Relaxed structures from a DFT study of H at the Σ5 (310)[001] symmetric tilt grain boundary in fcc Au

They can include metastable forms and reference structures, such as a clean host or a free molecule. Learned potentials proposed many of the starting structures, and made any amorphous part.

A periodic cell (Au74H), relaxed in r2SCAN with the first 13 atoms held:
75
Lattice="4.1245 6.5214 0 -4.1245 6.5214 0 0 0 24.7819" pbc="T T T"
Au 1.026 4.708 0.21
Au -3.099 6.746 0.444
Au -0.873 2.308 0.667
Au -1.187 8.827 0.663
Au 1.033 7.198 1.321
Au -1.129 5.269 1.932
Au 3.186 5.262 1.931
Au -1.05 7.106 22.863
Au 3.113 7.107 22.861
Au 1.032 2.493 23.344
Au 1.032 8.75 23.654
Au -1.59 4.627 24.039
Au -0.486 11.145 24.031
Au 1.029 9.788 2.425
Au 1.039 3.205 2.591
Au -1.052 7.803 3.253
Au 3.12 7.8 3.252
Au -3.096 5.862 3.843
Au 1.033 5.846 3.862
Au -1.047 3.903 4.466
Au -1.012 10.428 4.499
Au 1.044 1.946 5.17
Au 1.025 8.488 5.152
Au -1.028 6.497 5.808
Au 3.094 6.52 5.81
Au 1.019 4.56 6.461
Au 1.047 11.079 6.471
Au -1.027 2.651 7.054
Au -1.032 9.128 7.131
Au 0.973 7.177 7.739
Au -3.029 7.17 7.756
Au 3.096 5.189 8.335
Au -1.032 5.236 8.484
Au 0.999 3.289 9.104
Au 1.066 9.817 9.104
Au 3.097 7.765 9.467
Au -1.021 7.827 9.821
Au 1.068 5.948 10.433
Au -3.129 5.986 10.457
Au -1.029 10.52 10.893
Au -1.044 4.345 11.221
Au 0.501 2.005 11.61
Au 1.498 8.476 11.555
Au 3.114 6.371 12.643
Au -1.062 8.357 12.619
Au 1.221 4.324 13.015
Au 0.829 10.845 13.023
Au -1.033 5.861 13.718
H 1.831 9.37 13.779
Au -3.221 7.734 14.293
Au 1.157 7.704 14.274
Au -0.942 3.297 14.905
Au -1.062 9.862 14.982
Au -3.12 5.253 15.682
Au 1.048 5.259 15.665
Au -1.04 7.218 16.258
Au 3.091 7.194 16.267
Au 1.019 2.622 16.907
Au 1.033 9.144 16.872
Au -1.03 4.578 17.594
Au -1.04 11.106 17.577
Au -3.089 6.546 18.242
Au 1.026 6.574 18.224
Au -1.043 1.996 18.897
Au -1.027 8.503 18.88
Au 1.021 10.406 19.481
Au 1.039 3.941 19.55
Au -0.96 5.895 20.171
Au 3.026 5.897 20.156
Au -3.098 7.899 20.762
Au 1.03 7.852 20.905
Au -1.067 3.275 21.57
Au -0.997 9.787 21.555
Au -3.096 5.328 21.871
Au 1.037 5.229 22.233

A periodic cell (Au74H), relaxed in r2SCAN with the first 13 atoms held:
75
Lattice="4.1245 6.5214 0 -4.1245 6.5214 0 0 0 24.7819" pbc="T T T"
Au 1.026 4.708 0.21
Au -3.099 6.746 0.444
Au -0.873 2.308 0.667
Au -1.187 8.827 0.663
Au 1.033 7.198 1.321
Au -1.129 5.269 1.932
Au 3.186 5.262 1.931
Au -1.05 7.106 22.863
Au 3.113 7.107 22.861
Au 1.032 2.493 23.344
Au 1.032 8.75 23.654
Au -1.59 4.627 24.039
Au -0.486 11.145 24.031
Au 1.027 9.796 2.416
Au 1.032 3.213 2.59
Au -1.05 7.812 3.255
Au 3.11 7.813 3.255
Au -3.098 5.883 3.831
Au 1.032 5.862 3.863
Au -1.057 3.921 4.476
Au -1.016 10.438 4.492
Au 1.031 1.969 5.163
Au 1.023 8.508 5.155
Au -1.03 6.529 5.809
Au 3.088 6.536 5.815
Au 1.026 4.592 6.446
Au 1.02 11.104 6.46
Au -1.041 2.655 7.081
Au -1.032 9.171 7.118
Au -3.085 7.203 7.741
Au 1.011 7.221 7.778
Au -1.02 5.258 8.391
Au 3.071 5.262 8.388
Au 1.024 3.339 9.061
Au 1.036 9.815 9.135
Au 3.069 7.852 9.616
Au -1.06 7.876 9.677
Au -3.096 5.87 10.371
Au 1.095 6.022 10.57
Au -0.978 4.093 10.983
Au -1.066 10.625 10.972
H -0.099 7.251 11.132
Au 0.904 1.834 11.525
Au 2.345 8.222 12.264
Au -0.613 8.345 12.511
Au 1.04 10.74 12.833
Au 1.062 4.209 12.956
Au 3.155 5.952 13.633
Au -1.045 5.877 13.718
Au -3.058 7.83 14.26
Au 1.047 7.704 14.586
Au -1.029 3.196 14.771
Au -1.011 9.787 14.873
Au -3.085 5.157 15.607
Au 1.031 5.114 15.65
Au -1.081 7.171 16.336
Au 3.172 7.168 16.299
Au 1.028 2.589 16.917
Au 1.049 9.143 16.964
Au -1.031 11.059 17.545
Au -1.026 4.533 17.55
Au 1.041 6.52 18.2
Au -3.091 6.484 18.251
Au -1.036 1.956 18.906
Au -1.016 8.481 18.909
Au 1.03 3.919 19.538
Au 1.035 10.397 19.508
Au -0.956 5.871 20.163
Au 3.025 5.867 20.152
Au -3.09 7.887 20.766
Au 1.034 7.827 20.906
Au -1.067 3.261 21.569
Au -0.995 9.78 21.559
Au -3.095 5.329 21.878
Au 1.036 5.218 22.228

A periodic cell (Au74H), relaxed in r2SCAN with the first 13 atoms held:
75
Lattice="4.1245 6.5214 0 -4.1245 6.5214 0 0 0 24.7819" pbc="T T T"
Au 1.026 4.708 0.21
Au -3.099 6.746 0.444
Au -0.873 2.308 0.667
Au -1.187 8.827 0.663
Au 1.033 7.198 1.321
Au -1.129 5.269 1.932
Au 3.186 5.262 1.931
Au -1.05 7.106 22.863
Au 3.113 7.107 22.861
Au 1.032 2.493 23.344
Au 1.032 8.75 23.654
Au -1.59 4.627 24.039
Au -0.486 11.145 24.031
Au 1.028 9.787 2.424
Au 1.039 3.207 2.59
Au 3.123 7.801 3.25
Au -1.05 7.803 3.252
Au -3.094 5.863 3.842
Au 1.037 5.849 3.861
Au -1.048 3.906 4.464
Au -1.008 10.429 4.497
Au 1.029 8.488 5.15
Au 1.048 1.952 5.164
Au -1.024 6.496 5.808
Au 3.098 6.524 5.807
Au 1.022 4.566 6.455
Au 1.053 11.078 6.473
Au -1.023 2.657 7.051
Au -1.025 9.133 7.124
Au -3.023 7.171 7.739
Au 0.975 7.178 7.74
Au 3.104 5.193 8.328
Au -1.028 5.238 8.497
Au 1.005 3.305 9.085
Au 1.076 9.811 9.12
Au 3.103 7.766 9.453
Au -1.023 7.851 9.805
Au -3.11 5.968 10.445
Au 1.063 5.989 10.444
Au -1.036 10.551 10.888
Au -1.005 4.351 11.246
Au 0.554 1.986 11.558
Au 1.593 8.508 11.606
Au 3.097 6.367 12.608
Au -0.986 8.38 12.583
Au 1.228 4.277 13.042
Au 0.858 10.817 13.014
Au -1.013 5.887 13.691
Au -3.169 7.892 14.245
Au 1.164 7.76 14.28
Au -1.046 3.297 14.807
H 4.103 6.539 14.982
Au -1.03 9.843 14.98
Au -3.066 5.194 15.667
Au 1.03 5.243 15.658
Au -1.029 7.207 16.261
Au 3.054 7.239 16.299
Au 1.023 2.637 16.91
Au 1.035 9.142 16.879
Au -1.022 4.567 17.59
Au -1.042 11.106 17.571
Au -3.086 6.539 18.239
Au 1.023 6.564 18.231
Au -1.044 1.991 18.905
Au -1.032 8.499 18.879
Au 1.015 10.406 19.48
Au 1.03 3.937 19.556
Au -0.963 5.892 20.173
Au 3.025 5.892 20.156
Au -3.097 7.895 20.766
Au 1.025 7.854 20.907
Au -1.07 3.272 21.569
Au -1.001 9.789 21.555
Au -3.097 5.325 21.872
Au 1.035 5.231 22.234

A slab (Au74H), relaxed in r2SCAN with the first 13 atoms held:
75
Lattice="4.1245 6.5214 0 -4.1245 6.5214 0 0 0 36.54" pbc="T T F"
Au -1.081 7.122 14.094
Au 3.123 7.103 14.099
Au 1.027 2.547 14.554
Au 1.032 8.751 14.861
Au -1.549 4.609 15.233
Au -0.486 11.129 15.25
Au 1.041 4.746 16.232
Au -3.088 6.739 16.375
Au -0.86 2.296 16.656
Au -1.196 8.816 16.657
Au 1.034 7.236 17.334
Au -1.137 5.313 17.918
Au 3.206 5.315 17.925
H 0.15 10.94 5.635
Au -1.042 9.916 6.452
Au -3.087 5.317 6.866
Au 1.049 5.309 7.004
Au -1.053 7.19 7.413
Au 3.091 7.169 7.527
Au 0.966 2.555 7.954
Au 1.094 9.046 8.027
Au -1.048 4.516 8.632
Au -1.066 11.142 8.951
Au -3.041 6.557 9.424
Au 0.982 6.618 9.493
Au -1.001 2.034 10.052
Au -1.036 8.566 10.108
Au 1.069 10.428 10.655
Au 0.987 3.973 10.78
Au -0.993 5.915 11.362
Au 3.016 5.948 11.416
Au -3.1 7.898 11.96
Au 1.015 7.866 12.125
Au -1.073 3.258 12.747
Au -1.007 9.805 12.763
Au -3.095 5.311 13.088
Au 1.003 5.259 13.463
Au 1.035 9.824 18.42
Au 1.034 3.226 18.587
Au -1.045 7.83 19.271
Au 3.114 7.833 19.271
Au -3.087 5.889 19.86
Au 1.033 5.87 19.873
Au -1.045 3.936 20.483
Au -1.011 10.461 20.487
Au 1.039 1.982 21.174
Au 1.03 8.52 21.172
Au 3.094 6.539 21.834
Au -1.025 6.538 21.85
Au 1.021 4.6 22.472
Au 1.048 11.118 22.484
Au -1.025 2.655 23.102
Au -1.032 9.171 23.108
Au -3.086 7.222 23.777
Au 1.03 7.223 23.78
Au 3.097 5.231 24.41
Au -1.03 5.259 24.479
Au 1.016 3.312 25.078
Au 1.053 9.83 25.086
Au 3.095 7.864 25.692
Au -1.029 7.832 25.785
Au -3.086 5.934 26.398
Au 1.026 5.931 26.399
Au -1.031 10.427 27
Au -1.029 4.199 27.156
Au 0.964 2.028 27.586
Au 1.1 8.546 27.59
Au 3.095 6.438 28.268
Au 1.268 4.415 29.138
Au 0.797 10.939 29.136
Au -1.029 8.756 29.482
Au -1.031 2.754 29.601
Au -1.03 5.734 29.758
Au -3.262 7.233 30.048
Au 1.203 7.231 30.051

A slab (Au74H), relaxed in r2SCAN with the first 13 atoms held:
75
Lattice="4.1245 6.5214 0 -4.1245 6.5214 0 0 0 36.54" pbc="T T F"
Au -1.081 7.122 14.094
Au 3.123 7.103 14.099
Au 1.027 2.547 14.554
Au 1.032 8.751 14.861
Au -1.549 4.609 15.233
Au -0.486 11.129 15.25
Au 1.041 4.746 16.232
Au -3.088 6.739 16.375
Au -0.86 2.296 16.656
Au -1.196 8.816 16.657
Au 1.034 7.236 17.334
Au -1.137 5.313 17.918
Au 3.206 5.315 17.925
Au -1.028 9.868 6.509
Au -3.128 5.254 7.006
Au 1.084 5.255 6.985
Au -1.019 7.153 7.406
Au 3.106 7.125 7.491
Au 0.934 2.515 7.988
Au 1.155 9.041 7.961
Au -1.01 4.513 8.658
Au -1.042 11.131 8.944
Au -3.024 6.59 9.479
Au 0.982 6.622 9.467
Au -1.027 2.014 10.057
Au -1.019 8.557 10.117
Au 1.072 10.422 10.668
Au 1.003 3.961 10.754
Au -0.975 5.901 11.369
Au 3.013 5.929 11.405
Au -3.107 7.908 11.98
Au 1.026 7.862 12.122
Au -1.063 3.269 12.742
Au -1.004 9.806 12.767
Au -3.094 5.32 13.091
Au 1.009 5.261 13.466
Au 1.037 9.824 18.424
Au 1.036 3.226 18.587
Au -1.048 7.829 19.27
Au 3.114 7.832 19.27
Au -3.088 5.889 19.856
Au 1.032 5.869 19.869
Au -1.045 3.932 20.485
Au -1.01 10.458 20.485
Au 1.036 1.976 21.178
Au 1.03 8.514 21.171
Au -1.027 6.531 21.849
Au 3.092 6.532 21.834
Au 1.019 4.592 22.465
Au 1.048 11.115 22.48
Au -1.03 2.643 23.107
Au -1.03 9.161 23.101
Au -3.094 7.208 23.782
Au 1.029 7.206 23.783
Au 3.095 5.224 24.413
Au -1.029 5.239 24.489
Au 1.024 3.308 25.065
Au 1.047 9.821 25.077
Au 3.088 7.857 25.698
Au -1.035 7.821 25.764
Au -3.069 5.924 26.401
Au 0.999 5.913 26.406
Au -1.016 10.402 26.986
Au -1.045 4.119 27.178
Au 0.942 2.021 27.578
Au 1.103 8.512 27.603
Au 3.07 6.435 28.249
Au 1.266 4.434 29.086
Au 0.814 10.979 29.089
Au -1.026 8.753 29.426
Au -0.988 5.821 29.654
Au -0.973 2.853 29.753
Au -3.259 7.225 30.035
Au 1.23 7.25 30.182
H 2.412 8.339 30.939

A slab (Au74H), relaxed in r2SCAN with the first 13 atoms held:
75
Lattice="4.1245 6.5214 0 -4.1245 6.5214 0 0 0 36.54" pbc="T T F"
Au -1.081 7.122 14.094
Au 3.123 7.103 14.099
Au 1.027 2.547 14.554
Au 1.032 8.751 14.861
Au -1.549 4.609 15.233
Au -0.486 11.129 15.25
Au 1.041 4.746 16.232
Au -3.088 6.739 16.375
Au -0.86 2.296 16.656
Au -1.196 8.816 16.657
Au 1.034 7.236 17.334
Au -1.137 5.313 17.918
Au 3.206 5.315 17.925
H -0.074 6.331 6.174
Au -1.032 9.876 6.489
Au 1.086 5.245 6.897
Au -3.17 5.232 7.014
Au -1.124 7.174 7.304
Au 3.108 7.15 7.531
Au 0.95 2.527 8.03
Au 1.14 9.06 8.001
Au -1.01 4.51 8.676
Au -1.104 11.134 8.924
Au -3.019 6.58 9.477
Au 0.968 6.611 9.465
Au -1.057 2.009 10.083
Au -1.017 8.533 10.089
Au 1.024 10.431 10.67
Au 0.991 3.954 10.76
Au -0.986 5.899 11.363
Au 3.014 5.923 11.406
Au -3.115 7.908 11.98
Au 1.019 7.864 12.135
Au -1.073 3.271 12.748
Au -1.016 9.8 12.756
Au -3.093 5.323 13.094
Au 1.005 5.258 13.459
Au 1.034 9.824 18.421
Au 1.035 3.226 18.586
Au -1.046 7.83 19.272
Au 3.114 7.831 19.27
Au -3.087 5.887 19.86
Au 1.032 5.868 19.87
Au -1.045 3.933 20.482
Au -1.012 10.458 20.485
Au 1.039 1.978 21.175
Au 1.032 8.516 21.171
Au -1.024 6.532 21.848
Au 3.094 6.534 21.833
Au 1.022 4.595 22.469
Au 1.047 11.112 22.483
Au -1.024 2.648 23.102
Au -1.03 9.166 23.107
Au -3.084 7.215 23.776
Au 1.03 7.216 23.78
Au 3.098 5.224 24.408
Au -1.028 5.252 24.476
Au 1.018 3.303 25.075
Au 1.055 9.821 25.085
Au 3.098 7.856 25.692
Au -1.026 7.822 25.784
Au -3.084 5.923 26.397
Au 1.03 5.92 26.397
Au -1.028 10.418 26.997
Au -1.026 4.188 27.152
Au 0.968 2.015 27.584
Au 1.103 8.532 27.589
Au 3.097 6.427 28.268
Au 1.27 4.402 29.134
Au 0.802 10.926 29.13
Au -1.025 8.742 29.477
Au -1.027 2.74 29.596
Au -1.025 5.721 29.756
Au -3.256 7.22 30.047
Au 1.207 7.219 30.054

A slab (Au74H), relaxed in r2SCAN with the first 13 atoms held:
75
Lattice="4.1245 6.5214 0 -4.1245 6.5214 0 0 0 36.54" pbc="T T F"
Au -1.081 7.122 14.094
Au 3.123 7.103 14.099
Au 1.027 2.547 14.554
Au 1.032 8.751 14.861
Au -1.549 4.609 15.233
Au -0.486 11.129 15.25
Au 1.041 4.746 16.232
Au -3.088 6.739 16.375
Au -0.86 2.296 16.656
Au -1.196 8.816 16.657
Au 1.034 7.236 17.334
Au -1.137 5.313 17.918
Au 3.206 5.315 17.925
Au -1.028 9.873 6.514
Au -3.129 5.257 7.007
Au 1.08 5.258 6.987
Au -1.021 7.157 7.408
Au 3.103 7.126 7.493
Au 0.929 2.518 7.985
Au 1.155 9.044 7.964
Au -1.012 4.516 8.66
Au -1.045 11.135 8.948
Au -3.025 6.594 9.479
Au 0.98 6.624 9.47
Au -1.028 2.017 10.059
Au -1.02 8.56 10.118
Au 1.071 10.424 10.668
Au 1.002 3.962 10.758
Au -0.977 5.902 11.368
Au 3.013 5.932 11.406
Au -3.107 7.909 11.98
Au 1.025 7.864 12.123
Au -1.065 3.269 12.745
Au -1.005 9.807 12.767
Au -3.095 5.322 13.091
Au 1.008 5.263 13.466
Au 1.034 9.827 18.415
Au 1.034 3.228 18.586
Au -1.047 7.831 19.272
Au 3.115 7.833 19.27
Au -3.086 5.892 19.855
Au 1.034 5.871 19.875
Au -1.047 3.937 20.484
Au -1.014 10.457 20.489
Au 1.034 1.986 21.177
Au 1.033 8.522 21.162
Au -1.023 6.533 21.848
Au 3.097 6.533 21.831
Au 1.023 4.593 22.472
Au 1.04 11.114 22.479
Au -1.031 2.645 23.108
Au -1.024 9.158 23.111
Au -3.089 7.209 23.769
Au 1.04 7.218 23.779
Au 3.101 5.227 24.414
Au -1.025 5.25 24.471
Au 1.02 3.307 25.082
Au 1.057 9.827 25.089
Au 3.108 7.86 25.713
Au -1.091 7.853 25.754
Au -3.093 5.929 26.421
Au 1.072 5.856 26.422
H 0.07 7.238 27.047
Au -1.008 10.448 27.037
Au -1.038 4.167 27.153
Au 0.975 2.059 27.626
Au 1.15 8.62 27.675
Au 3.122 6.47 28.325
Au 1.302 4.446 29.204
Au 0.838 11.003 29.18
Au -0.995 8.816 29.564
Au -0.984 2.805 29.657
Au -0.984 5.766 29.851
Au -3.217 7.277 30.089
Au 1.244 7.273 30.13

A slab (Au73H), relaxed in r2SCAN with the first 13 atoms held:
74
Lattice="4.1245 6.5214 0 -4.1245 6.5214 0 0 0 36.54" pbc="T T F"
Au -1.081 7.122 14.094
Au 3.123 7.103 14.099
Au 1.027 2.547 14.554
Au 1.032 8.751 14.861
Au -1.549 4.609 15.233
Au -0.486 11.129 15.25
Au 1.041 4.746 16.232
Au -3.088 6.739 16.375
Au -0.86 2.296 16.656
Au -1.196 8.816 16.657
Au 1.034 7.236 17.334
Au -1.137 5.313 17.918
Au 3.206 5.315 17.925
Au -1.032 9.87 6.508
Au -3.133 5.253 7.003
Au 1.078 5.256 6.982
Au -1.026 7.156 7.404
Au 3.101 7.123 7.486
Au 0.926 2.516 7.978
Au 1.153 9.042 7.957
Au -1.014 4.516 8.659
Au -1.05 11.131 8.944
Au -3.027 6.594 9.476
Au 0.977 6.624 9.466
Au -1.03 2.014 10.053
Au -1.021 8.557 10.118
Au 1.07 10.422 10.666
Au 1.001 3.96 10.76
Au -0.98 5.901 11.364
Au 3.014 5.931 11.402
Au -3.11 7.906 11.98
Au 1.025 7.862 12.121
Au -1.065 3.266 12.743
Au -1.006 9.805 12.767
Au -3.094 5.318 13.09
Au 1.008 5.263 13.464
Au 1.035 9.824 18.433
Au 1.035 3.231 18.589
Au -1.037 7.839 19.274
Au 3.108 7.842 19.274
Au -3.088 5.905 19.848
Au 1.036 5.875 19.869
Au -1.046 3.944 20.488
Au -1.006 10.464 20.49
Au 1.036 1.986 21.171
Au 1.037 8.517 21.198
Au -1.014 6.534 21.84
Au 3.089 6.536 21.84
Au 1.039 4.605 22.475
Au 1.037 11.112 22.484
Au -1.017 2.668 23.11
Au -1.031 9.188 23.111
Au -3.084 7.203 23.729
Au 1.038 7.223 23.805
Au -1.012 5.248 24.455
Au 3.09 5.251 24.455
Au 1.041 3.303 25.11
Au 1.039 9.782 25.158
Au -1.057 7.871 25.683
Au 3.137 7.872 25.68
Au -3.085 5.861 26.342
Au 1.043 6.054 26.45
Au -0.939 3.975 27.006
Au -1.106 10.501 27.008
Au 1.05 1.774 27.806
Au -0.315 8.156 28.361
Au 2.419 8.15 28.367
Au -1.702 5.945 28.94
Au -0.313 12.465 28.95
Au 1.053 5.945 29.281
Au 1.057 10.209 29.516
Au -0.318 3.592 29.79
Au -1.687 10.119 29.808
H 1.054 3.355 30.869

A slab (Au73), relaxed in r2SCAN with the first 13 atoms held:
73
Lattice="4.1245 6.5214 0 -4.1245 6.5214 0 0 0 36.54" pbc="T T F"
Au -1.081 7.122 14.094
Au 3.123 7.103 14.099
Au 1.027 2.547 14.554
Au 1.032 8.751 14.861
Au -1.549 4.609 15.233
Au -0.486 11.129 15.25
Au 1.041 4.746 16.232
Au -3.088 6.739 16.375
Au -0.86 2.296 16.656
Au -1.196 8.816 16.657
Au 1.034 7.236 17.334
Au -1.137 5.313 17.918
Au 3.206 5.315 17.925
Au -1.029 9.867 6.513
Au -3.129 5.249 7.005
Au 1.078 5.251 6.98
Au -1.023 7.152 7.405
Au 3.102 7.118 7.485
Au 0.924 2.512 7.975
Au 1.157 9.039 7.956
Au -1.012 4.513 8.66
Au -1.048 11.132 8.946
Au -3.026 6.592 9.476
Au 0.979 6.621 9.465
Au -1.029 2.013 10.054
Au -1.02 8.556 10.117
Au 1.071 10.421 10.666
Au 1.001 3.958 10.756
Au -0.977 5.899 11.365
Au 3.013 5.929 11.404
Au -3.108 7.906 11.979
Au 1.025 7.862 12.121
Au -1.064 3.268 12.743
Au -1.007 9.806 12.767
Au -3.094 5.319 13.09
Au 1.008 5.264 13.468
Au 1.034 9.823 18.42
Au 1.035 3.221 18.587
Au -1.046 7.83 19.274
Au 3.113 7.833 19.274
Au -3.089 5.884 19.862
Au 1.034 5.869 19.866
Au -1.043 3.933 20.483
Au -1.012 10.453 20.486
Au 1.035 1.973 21.185
Au 1.035 8.512 21.184
Au -1.026 6.532 21.838
Au 3.097 6.533 21.838
Au 1.036 4.598 22.461
Au 1.035 11.104 22.478
Au -1.015 2.643 23.112
Au -1.037 9.163 23.113
Au -3.088 7.197 23.798
Au 1.036 7.21 23.789
Au -1.031 5.249 24.439
Au 3.104 5.25 24.439
Au 1.037 3.281 25.083
Au 1.036 9.823 25.069
Au -1.058 7.854 25.756
Au 3.131 7.855 25.757
Au -3.088 5.913 26.434
Au 1.037 5.931 26.387
Au -0.962 3.985 27.008
Au -1.088 10.505 27.009
Au 1.036 8.511 27.539
Au 1.038 1.896 27.812
Au -1.14 6.42 28.51
Au 3.212 6.42 28.508
Au 1.036 11.021 28.997
Au 1.037 4.528 29.081
Au -1.066 2.626 29.486
Au -0.984 9.147 29.49
Au 1.037 7.245 29.974

A slab (Au73), relaxed in r2SCAN with the first 13 atoms held:
73
Lattice="4.1245 6.5214 0 -4.1245 6.5214 0 0 0 36.54" pbc="T T F"
Au -1.081 7.122 14.094
Au 3.123 7.103 14.099
Au 1.027 2.547 14.554
Au 1.032 8.751 14.861
Au -1.549 4.609 15.233
Au -0.486 11.129 15.25
Au 1.041 4.746 16.232
Au -3.088 6.739 16.375
Au -0.86 2.296 16.656
Au -1.196 8.816 16.657
Au 1.034 7.236 17.334
Au -1.137 5.313 17.918
Au 3.206 5.315 17.925
Au -1.03 9.877 6.514
Au -3.129 5.26 7.003
Au 1.079 5.263 6.983
Au -1.023 7.163 7.402
Au 3.102 7.129 7.481
Au 0.925 2.522 7.975
Au 1.158 9.049 7.956
Au -1.012 4.522 8.66
Au -1.046 11.142 8.946
Au -3.025 6.6 9.475
Au 0.979 6.631 9.466
Au -1.027 2.019 10.052
Au -1.021 8.564 10.116
Au 1.071 10.426 10.667
Au 1.002 3.965 10.76
Au -0.978 5.905 11.363
Au 3.014 5.936 11.404
Au -3.108 7.91 11.979
Au 1.025 7.866 12.121
Au -1.064 3.269 12.742
Au -1.006 9.808 12.766
Au -3.094 5.321 13.09
Au 1.007 5.264 13.466
Au 1.033 9.825 18.429
Au 1.034 3.231 18.589
Au -1.042 7.838 19.274
Au 3.108 7.84 19.275
Au -3.089 5.902 19.851
Au 1.034 5.874 19.868
Au -1.049 3.943 20.487
Au -1.008 10.463 20.489
Au 1.033 1.986 21.174
Au 1.033 8.519 21.192
Au -1.018 6.534 21.839
Au 3.085 6.536 21.839
Au 1.034 4.603 22.469
Au 1.033 11.113 22.485
Au -1.024 2.67 23.113
Au -1.033 9.189 23.113
Au -3.09 7.2 23.732
Au 1.033 7.228 23.802
Au -1.016 5.26 24.451
Au 3.083 5.262 24.451
Au 1.034 3.31 25.105
Au 1.033 9.777 25.145
Au -1.092 7.865 25.689
Au 3.16 7.866 25.688
Au -3.092 5.865 26.384
Au 1.036 6.071 26.451
Au -0.981 3.96 26.96
Au -1.077 10.483 26.962
Au 1.047 1.704 27.93
Au -0.307 8.085 28.35
Au 2.405 8.081 28.359
Au -1.712 5.879 29.016
Au -0.316 12.398 29.026
Au 1.048 5.87 29.304
Au 1.049 10.118 29.606
Au -0.307 3.537 29.682
Au -1.718 10.057 29.69

A slab (Au74), relaxed in r2SCAN with the first 13 atoms held:
74
Lattice="4.1245 6.5214 0 -4.1245 6.5214 0 0 0 36.54" pbc="T T F"
Au -1.081 7.122 14.094
Au 3.123 7.103 14.099
Au 1.027 2.547 14.554
Au 1.032 8.751 14.861
Au -1.549 4.609 15.233
Au -0.486 11.129 15.25
Au 1.041 4.746 16.232
Au -3.088 6.739 16.375
Au -0.86 2.296 16.656
Au -1.196 8.816 16.657
Au 1.034 7.236 17.334
Au -1.137 5.313 17.918
Au 3.206 5.315 17.925
Au -1.032 9.869 6.511
Au -3.133 5.254 7.004
Au 1.079 5.256 6.988
Au -1.025 7.156 7.407
Au 3.101 7.124 7.487
Au 0.927 2.516 7.982
Au 1.153 9.043 7.96
Au -1.015 4.516 8.66
Au -1.046 11.132 8.945
Au -3.026 6.593 9.477
Au 0.978 6.624 9.469
Au -1.028 2.015 10.054
Au -1.021 8.558 10.118
Au 1.07 10.422 10.669
Au 1.002 3.961 10.759
Au -0.979 5.902 11.366
Au 3.014 5.932 11.404
Au -3.109 7.908 11.979
Au 1.026 7.862 12.122
Au -1.065 3.268 12.743
Au -1.005 9.806 12.767
Au -3.094 5.321 13.091
Au 1.008 5.263 13.465
Au 1.034 9.826 18.429
Au 1.034 3.234 18.588
Au -1.04 7.839 19.273
Au 3.109 7.841 19.272
Au -3.088 5.907 19.851
Au 1.034 5.874 19.873
Au -1.049 3.946 20.486
Au -1.006 10.466 20.488
Au 1.034 1.99 21.169
Au 1.035 8.522 21.188
Au -1.013 6.539 21.839
Au 3.084 6.541 21.839
Au 1.036 4.608 22.481
Au 1.034 11.121 22.484
Au -1.023 2.678 23.102
Au -1.03 9.197 23.103
Au -3.088 7.204 23.728
Au 1.035 7.235 23.801
Au -1.024 5.264 24.46
Au 3.094 5.265 24.46
Au 1.037 3.338 25.088
Au 1.035 9.805 25.155
Au -1.051 7.874 25.662
Au 3.123 7.875 25.66
Au -3.089 5.874 26.41
Au 1.038 6.06 26.462
Au -0.994 3.985 27.012
Au -1.059 10.507 27.017
Au 1.038 1.929 27.6
Au 2.425 8.049 28.351
Au -0.35 8.051 28.352
Au -1.704 5.795 29.073
Au -0.341 12.318 29.079
Au 1.04 5.837 29.291
Au 1.04 10.032 29.646
Au -0.34 3.522 29.831
Au -1.7 10.047 29.844
Au -3.08 7.777 30.331

A slab (Au73H), relaxed in r2SCAN with the first 13 atoms held:
74
Lattice="4.1245 6.5214 0 -4.1245 6.5214 0 0 0 36.54" pbc="T T F"
Au -1.081 7.122 14.094
Au 3.123 7.103 14.099
Au 1.027 2.547 14.554
Au 1.032 8.751 14.861
Au -1.549 4.609 15.233
Au -0.486 11.129 15.25
Au 1.041 4.746 16.232
Au -3.088 6.739 16.375
Au -0.86 2.296 16.656
Au -1.196 8.816 16.657
Au 1.034 7.236 17.334
Au -1.137 5.313 17.918
Au 3.206 5.315 17.925
H 2.002 8.373 6.751
Au 0.994 5.302 7.078
Au -3.102 5.369 7.082
Au 3.095 7.186 7.421
Au -1.057 7.181 7.561
Au 0.95 9.147 7.907
Au 1.028 2.56 8.01
Au -1.033 4.439 8.704
Au -1.056 10.972 8.682
Au -3.157 6.623 9.52
Au 1.03 6.621 9.516
Au -1.064 2.015 10.146
Au -1.019 8.542 10.113
Au 1.024 10.441 10.62
Au 1.009 3.954 10.725
Au -1.004 5.882 11.351
Au 3.014 5.877 11.366
Au -3.088 7.904 12.006
Au 1.007 7.844 12.135
Au -1.011 9.808 12.749
Au -1.075 3.273 12.762
Au -3.106 5.302 13.079
Au 1.011 5.254 13.454
Au 1.035 9.824 18.422
Au 1.036 3.227 18.588
Au -1.046 7.832 19.27
Au 3.117 7.832 19.271
Au -3.086 5.89 19.862
Au 1.034 5.872 19.873
Au -1.043 3.937 20.483
Au -1.01 10.462 20.485
Au 1.039 1.982 21.179
Au 1.033 8.522 21.171
Au -1.024 6.542 21.849
Au 3.095 6.539 21.835
Au 1.022 4.603 22.471
Au 1.049 11.12 22.487
Au -1.025 2.658 23.103
Au -1.03 9.175 23.108
Au -3.083 7.225 23.78
Au 1.031 7.227 23.78
Au 3.099 5.235 24.411
Au -1.027 5.265 24.479
Au 1.017 3.315 25.077
Au 1.055 9.834 25.09
Au 3.097 7.869 25.693
Au -1.026 7.836 25.79
Au -3.085 5.938 26.401
Au 1.029 5.934 26.399
Au -1.029 10.433 27.001
Au -1.027 4.202 27.155
Au 0.965 2.034 27.587
Au 1.103 8.551 27.593
Au 3.094 6.444 28.269
Au 1.268 4.422 29.138
Au 0.799 10.945 29.137
Au -1.027 8.763 29.48
Au -1.03 2.763 29.606
Au -1.028 5.745 29.753
Au -3.263 7.24 30.048
Au 1.206 7.241 30.057
